Calculated properties

RbGaF4 (I-4m2), on the lattice of CsGaF4 / r2SCAN / calculated smallest direct gap 6.350 eV
Ti₄CN₃ (Cmmm) / PBEsol / longest distance from C to its first shell of neighbours 2.107 Å